{"formula": "surface reaction AlH(CH3)2I* + TiI3* → Ti(CH3)I3* + AlH(CH3)I* on the Al-terminated γ-TiAl(110) surface", "xc": "harmonic transition-state theory on optB88-vdW//rev-vdW-DF2", "remark": "the same calculation in rev-vdW-DF2 missed its lab check on barriers; an adsorbate has partly split; only an estimate, as no saddle converged", "200 °C forward rate constant per site at unit coverages, log10(k/s⁻¹)": 10.4, "300 °C forward rate constant per site at unit coverages, log10(k/s⁻¹)": 10.7, "400 °C forward rate constant per site at unit coverages, log10(k/s⁻¹)": 11.0}
{"formula": "a-In–Ga–Zn–O with cation ratio In:Ga:Zn = 5:1:6", "case": "H atom (neighbours Zn at 1.75 Å (which has 3 O), Zn at 1.89 Å (3 O); nearest O at 2.49 and 2.60 Å; H at 1.96 Å) with the most spin in its sphere at an O vacancy holding two H (charge +1; as two H on metals; the missing O was bonded to 4 Zn; nearest metals Zn at 1.8 Å, Zn at 1.9 Å, Zn at 1.9 Å, Zn at 2.1 Å and Ga at 3.5 Å)", "xc": "LAK on r2SCAN geometries", "remark": "a learned potential made the glass; the structure isn't a minimum in HSE06; this form is never the stable one in HSE06", "s-orbital spin population in the atom's PAW sphere [electrons]": 0.177}
{"formula": "a-Ga2O3", "case": "Ga atom (neighbours O at 1.80, 1.82, 1.85 and 1.92 Å; nearest metal Ga at 2.93 Å; 2.25 Å from the defect) at an O vacancy holding one H (charge 0; as H on metal; the missing O was bonded to 3 Ga; nearest metals Ga at 1.1 Å, Ga at 1.8 Å, Ga at 3.0 Å, Ga at 3.5 Å and Ga at 3.7 Å)", "xc": "DFT-r2SCAN", "remark": "a learned potential made the glass; this form is never the stable one in HSE06", "s-orbital spin population in the atom's PAW sphere [electrons]": -0.001, "n_p↑ − n_p↓ within the atomic PAW sphere [electrons]": -0.001, "spin-up minus spin-down d occupation in the atom's PAW sphere [electrons]": 0.003}
{"formula": "SiOCH model surface of methylated a-SiO2 (2.8 Si-CH3/nm², 1.4 OH/nm²)", "case": "SiHCl3 adsorbed, in-plane cell area 1.45 nm², pressure of the gas 10 Pa", "xc": "transition-state theory on HSE06-D3(BJ)//r2SCAN+rVV10", "remark": "not checked against measurements; one patch of a glass that a learned potential made; the slab may have a lower form", "log10 of the equilibrium site occupancy (fraction of sites) by the intact molecule at 250 °C, neglecting reactions": -6.6}
{"formula": "Ni_6 cluster on monolayer WSe2", "case": "most stable structure that is 3D or stands on the surface", "xc": "r2SCAN+rVV10", "minimum Ni-Ni interatomic distance in the cluster [Å]": 2.25, "min. distance to a surface selenium atom [Å]": 2.23, "q_B(cluster) [e]": 0.41, "net Hirshfeld spin moment of the cluster [μ_B]": 4.1, "adhesion energy from a single-point free-cluster reference at the supported geometry (positive if bound) [eV]": 4.29}
{"formula": "the gas-phase reaction Cu(hfac)2(NH2Me) → Cu(hfac)2 + MeNH2", "case": "hfac: hexafluoroacetylacetonato", "xc": "ωB97M-V//PBE0-D3(BJ)", "remark": "this method missed its lab check", "reaction enthalpy for bond cleavage at 298 K [kJ/mol]": 77.6, "reaction Gibbs free energy at 298 K and 1 bar [kJ/mol]": 34, "reaction Gibbs free energy at 500 K and 1 bar [kJ/mol]": 2, "reaction Gibbs free energy at 700 K and 1 bar [kJ/mol]": -29}
{"formula": "gas-phase dissociative electron attachment e⁻ + Ti(OMe)3(SMe) → Ti(OMe)3 + SMe⁻", "xc": "B2GP-PLYP-D3(BJ)//ωB97X-D3(BJ)", "remark": "not checked against measurements", "thermochemical onset at 0 K [eV]": 1.31}
{"formula": "the gas-phase dissociative ionization e⁻ + SnMe3(OiPr) → SnMe3 + OiPr⁺ (rearranged) + 2 e⁻", "xc": "B2GP-PLYP-D3(BJ)//ωB97X-D3(BJ)", "remark": "not checked against measurements", "thermochemical onset at 0 K [eV]": 9.23}
{"formula": "an isolated pair of neutral La and Hg atoms", "case": "lowest electronic state found, spin-unrestricted", "xc": "scalar-relativistic r2SCAN", "spin-squared expectation value ⟨S²⟩ at 0.9 Å": 3.76, "spin-squared expectation value ⟨S²⟩ at 1 Å": 1.76, "spin-squared expectation value ⟨S²⟩ at 1.1 Å": 0.76, "spin-squared expectation value ⟨S²⟩ at 1.2 Å": 0.76, "spin-squared expectation value ⟨S²⟩ at 1.3 Å": 0.76, "spin-squared expectation value ⟨S²⟩ at 1.4 Å": 0.76}
{"formula": "Rh", "sg": "No. 225", "case": "cleavage along a (111) plane doped with As at Rh sites, arsenic sheet concentration 4.0/nm², equivalent to 1 in every 4 primitive planar cells, neutral supercell, split at an interlayer distance of 2.19 Å", "xc": "DFT-r2SCAN", "remark": "this method missed its lab check", "change in relaxed work of separation per As atom (bulk-to-surface segregation energy, negative if embrittling) [eV]": -1.35, "relative change in relaxed W_sep vs. the pure crystal [%]": -19.0}
{"formula": "solid Bi(OtBu)3", "case": "molecular crystal, space group P63, 6 formula units per primitive cell", "xc": "rev-vdW-DF2", "remark": "this method missed its lab check on differences between like compounds; probably too high, as the crystal has no thermal expansion or disorder", "S_gas − S_solid at 298 K and 1 bar [J/(mol K)]": 244}
{"formula": "MoSe2 with 4 layers in the bottom-to-top sequence AbA, CaC, AcA, CbC", "case": "stacking sequence read from the bottom up, capital letters denote anions", "xc": "r2SCAN+rVV10", "remark": "not checked against measurements", "CBM weight on layer 1 from the bottom [%]": 10, "CBM weight on layer 2 from the bottom [%]": 40, "CBM weight on layer 3 from the bottom [%]": 40, "CBM weight on layer 4 from the bottom [%]": 10}
{"formula": "H-free amorphous silicon oxycarbide with 9 at.% C (Si42C10O64 model)", "case": "reaction Si-C + H2O → Si-OH + H-C of one molecule with one Si-C bond, for a single site chosen for its low-energy transition state, bond length 1.94 Å, the Si under attack bound to 3 O and 1 C and the departing C to 4 Si, Si–C–Si angles to the bond 106°, 110° and 114°", "xc": "PBE0-D3(BJ) on r2SCAN+rVV10 geometries", "remark": "barely checked against measurements; the glass is a bond-switching model; probably about 0.2 eV too low, to judge by coupled cluster on molecules", "TS energy (relative to the isolated molecule and bare glass) [eV]": 0.46, "transition-state energy above the molecule's lowest state beside the bond [eV]": 0.96}
{"formula": "bond-breaking step that turns adsorbed Ti(NH3)Cl4 into adsorbed Ti(NH3)Cl3 plus chlorine adatom on N/Ti-terminated TiN(100)", "xc": "harmonic transition-state theory on optB88-vdW//rev-vdW-DF2", "remark": "the same calculation in rev-vdW-DF2 missed its lab check on barriers; a lower minimum than the products' lies just after the saddle", "log10 of the backward rate constant in site⁻¹ s⁻¹ at 300 °C and unit coverages": 10.3}
{"formula": "Br/Au(100) with 11.9 Br atoms nm⁻² adsorbed on the originally clean surface", "case": "1.34 nm^2 surface supercell", "xc": "rev-vdW-DF2//r2SCAN+rVV10", "remark": "a rebuilt layer, which a real surface needn't reach; r2SCAN+rVV10 missed its lab check on level shifts", "φ [eV]": 6.15, "ΔWF vs. unmodified surface [eV]": 0.84}
{"formula": "Mo", "sg": "No. 229", "case": "unsupported Ø 0.47 nm nanowire with [111] axial orientation, made, 3 atoms/cell", "xc": "PBEsol on rescaled r2SCAN geometries", "remark": "the relaxation wasn't fully converged; functionals differ widely on its moments", "largest local magnetic moment on any atom [μ_B]": 0.00}